When Rh on Ir(111) at +2% strain and 200 °C is calculated with RPBE harmonic vibrations, the M-CO stretch of top-site CO is 484 cm-1 and the stretching frequency ν(C–O) for top-site CO is 2018 cm-1.
When Pt/Re/Ru(0001) (ε = +1.5%, T = 220 °C) is calculated with RPBE harmonic vibrations, the M-CO stretch of top-site CO is 448 cm-1 and the stretching frequency ν(C–O) for top-site CO is 2060 cm-1.
We ran RPBE harmonic vibrations on Pt/Ni/Ru(0001), 200 °C and found that its M-CO stretch of top-site CO is 433 cm-1 and its stretching frequency ν(C–O) for top-site CO is 2062 cm-1.
We ran RPBE harmonic vibrations on −1.7% strained Pd(111) at 180 °C and found that its M-CO stretch of top-site CO is 442 cm-1.
When Pd on Pt(111) at +2% strain and 240 °C is calculated with RPBE harmonic vibrations, the M-CO stretch of top-site CO is 444 cm-1 and the stretching frequency ν(C–O) for top-site CO is 2054 cm-1.